According to HSE06, Zr2CoNiSi2 (space group No. 12) has a volume of 14.6 Å³/atom. At the r2SCAN level, nickel ditelluride (NiTe2) (space group No. 63) shows a density of states within about 0.2 eV of the Fermi level of 0.500 states/eV per atom. According to PET-MAD-S 1.6 (machine-learned potential), InGa3PSb3 (space group No. 38) (remark: without LO-TO splitting) has a highest zone-center phonon of 308 cm-1. At the PBEsol+DMFT level, MnFe3C4 (space group Pmm2) shows a largest lasting moment of a d shell in the paramagnet of 0.248 μB, a largest instantaneous moment of a d shell of 1.881 μB and a mass enhancement of the quasiparticles of 1.387. At the HSE06 level, La4Zn3 (space group R-3) shows a density of states within about 0.4 eV of the Fermi level of 0.933 states/eV per atom. According to r2SCAN, Ni5S (space group No. 12) (remark: without LO-TO splitting) has a highest zone-center phonon of 393 cm-1. According to HSE06, PbZn3S2Se2 (space group No. 25) has a computed band gap of 1.67 eV. According to EAM (force field), ZrPd2Cu (space group I4/mmm) (remark: doubtful: it relaxed to a cell whose proportions differ from the given one's by over 8%) has an elastic constant C11 of 158.0 GPa, an elastic constant C12 of 171.7 GPa, an elastic constant C13 of 137.8 GPa, an elastic constant C33 of 192.2 GPa and an elastic constant C44 of 44.30 GPa.